{"compound": "As2Sb2Se2STe3", "space_group": "P-1", "method": "PET-OMat-S+D3(BJ) (machine-learned potential)", "energy relative to the composition-weighted average of As2Sb2S3Te3 and As2Sb2Se3Te3 in their C2/m forms [meV/atom]": 5.315}